Computed values

- the reaction Cu(P(CH3)3)(acac)* + H* → Cu(P(CH3)3)* + Hacac* on Al/Cu-terminated η2-CuAl(001) (axes b < c < a), Hacac: acetylacetone (enol), acac: acetylacetonate: optB88-vdW//rev-vdW-DF2 (remark: this method puts whole depositions too far uphill) ΔE_rxn (species adsorbed separately) -0.33 eV
- surface reaction CH3CCH_ads → CH2CCH_ads + H_ads on C54-type TiSi2(131) terminated by both Si and Ti atoms (axis convention a < b < c): rev-vdW-DF2 (remark: not checked against measurements) ΔE_rxn (species adsorbed separately) 0.16 eV
- fluorinated bixbyite In2O3(111) (F: 10.1 nm⁻²), etch step *InF4 + HCl(g) → *InF4-Cl + H (on 1 F) (HCl splitting its H-Cl bond), 1.78 nm² supercell: r²SCAN+rVV10 (remark: not checked against measurements; other bonds change too; the product isn't quite the equation's; the surface has many forms, and lower ones may exist) energy of the product state with respect to the non-interacting reactants -0.77 eV
- adsorbed MoBr4 reacting with adsorbed Si to give adsorbed MoBr3 plus adsorbed SiBr on the hexagonal MoSi2(10-11) surface terminated by Si: RPBE//rev-vdW-DF2 (remark: this method puts whole depositions too far uphill; the surface itself rearranges) ΔE_rxn (species adsorbed separately) -0.50 eV
- Ta(110) at a terrace loading of 0.8 Br/nm², etch step *Ta + *Br → TaBr(g) (the Ta is an adatom, and takes Br from the terrace), surface unit cell of 1.23 nm²: RPBE//r²SCAN+rVV10 (remark: not checked against measurements; the open-shell product is less sure) reaction energy with the separated products as the final state 6.07 eV
- CF3C(O)CO* dissociation into CF3CO* and CO* on Ir(100): rev-vdW-DF2 (remark: not checked against measurements) ΔE_rxn (species adsorbed separately) -1.57 eV
- a-Al2O3 surface at a coverage of 7.2 F nm⁻², etch step *AlF2 + *O + HF(g) + HF(g) → *AlF2-F + *O-H + HF(g) (HF splitting its H-F bond over AlF2 and O, with a second HF as the proton's relay), Al site starting with two Al–F bonds (1.65, 1.72 Å) and two Al–O bonds (1.79, 1.82 Å), 1.11 nm² periodic cell: r²SCAN+rVV10 (remark: not checked against measurements; one patch of a glass that a learned potential made; one site of one small amorphous model; other bonds change too; the surface is metastable, as it has a lower form) reaction energy from separated reactants to separated products at the most favorable site found -2.09 eV
- reaction Ru(Me-amd)(CO)2* → Ru(CO)2* + Me-amd* on Al/Ru-terminated RuAl(110), Me-amd: N,N'-dimethylacetamidinate: RPBE//rev-vdW-DF2 (remark: this method puts whole depositions too far uphill) ΔE_rxn (species adsorbed separately) -0.05 eV
- a-HfSiO4, reaction Hf-O + H2S → Hf-SH + H-O of one molecule with one Hf-O bond, one site selected for low TS energy, d(Hf–O) = 2 Å, ∠Hf–O–Si = 164°, attacked Hf with 6 O neighbors, leaving O with 1 Si and 1 Hf: r²SCAN on r²SCAN+rVV10 geometries (remark: the same calculation in r2SCAN+rVV10 missed its lab check on reaction energies; a learned potential made the glass; other bonds change too; the search is unsure in glasses with a metal; the attacked bond doesn't fully break) reaction energy ΔE referenced to the isolated molecule and the bare glass, negative if favorable -0.23 eV
- adsorbate-free Sc2O3(111) (bixbyite), ligand transfer O* + SF4 → O-SF3* + F*, which hands F to a top Sc atom (originally bonded to 5 O), surface unit cell of 1.67 nm²: rev-vdW-DF2//r²SCAN+rVV10 (remark: not checked against measurements; the ligand ends on another atom) reaction energy ΔEr from the isolated reactants to the product -1.65 eV, lowest reaction energy found among the sites, separated reactants to product -2.40 eV
- SiH2Cl2(ads) → SiH2Cl(ads) + Cl(ads) on CoSi2(111) (Si termination, Co precoverage 5.4 nm⁻²), 1.12 nm² surface supercell: rev-vdW-DF2 (remark: not checked against measurements; an adsorbed state may be short-lived; it may split as it lands) ΔE_rxn (species adsorbed separately) -0.35 eV
- amorphous TiO2, reaction Ti-O + HCl → Ti-Cl + H-O of one molecule with one Ti-O bond, at one 2.08 Å bond picked for a low transition state and for a low product, with the attacked Ti bonded to 5 O, and the leaving O to 2 Ti at an angle of 143° to the bond: PBE0-D3(BJ) on r²SCAN+rVV10 geometries (remark: the same calculation in r2SCAN+rVV10 missed its lab check on reaction energies; a learned potential made the glass; other bonds change too; the search is unsure in glasses with a metal; the molecule falls apart with no barrier; the attacked bond doesn't fully break) reaction energy ΔE referenced to the isolated molecule and the bare glass, negative if favorable -0.60 eV
- rebonded SB step model of otherwise clean Si(001)-(2 × 1), reaction Cl* + H* → HCl(g) (recombinative desorption) at the two atoms of the upper terrace's last dimer (Ge-Cl and Ge-H), surface cell area 4.73 nm²: r²SCAN+rVV10 (remark: not checked against measurements; a structure isn't fully relaxed; the steps were kept buckled, though a level form with spins is lower in some methods) energy change of reaction, final state = separated products 1.94 eV, ΔEr to the adsorbed product state, prior to desorption 1.76 eV, E_des (product) 0.18 eV
- surface reaction ZrF4* + AlI3* → AlFI3* + ZrF3* on Al-terminated D0_23-ZrAl3(110): optB88-vdW//rev-vdW-DF2 (remark: this method puts whole depositions too far uphill) ΔE_rxn (species adsorbed separately) 1.35 eV
- W(110) at a terrace loading of 0.9 F/nm², etch step *WF5 + *F → WF6(g) (the W is an adatom, and takes F from the terrace), surface unit cell of 1.13 nm²: r²SCAN+rVV10 (remark: not checked against measurements; the initial surface has a lower form) reaction energy with the separated products as the final state 3.69 eV, reaction energy with the products still adsorbed 1.60 eV
- adsorbed cyclo[CH(SiI2)CHCHCHCH] → adsorbed cyclopentadienyl + adsorbed SiI2 on NiSi(010), Ni/Si-terminated, axes b < a < c: RPBE//rev-vdW-DF2 (remark: not checked against measurements; a bond is so stretched that an adsorbate may be little more than its pieces) ΔE_rxn (species adsorbed separately) -0.46 eV